First-principles data

Task: estimate the DFT-r2SCAN result for Tm2Mn2O7 (Fd-3m).
Answer: formation energy -3.01 eV per atom

Q: What does phonons alone in r2SCAN, at 300 K give for orthorhombic CN2Ti3 (Immm)?
A: The mean free path of electrons at 300 K in r2SCAN, with any correction for spin-orbit coupling is 5.7 nm and the phonon-limited resistivity at 300 K is 15.33 μΩ cm.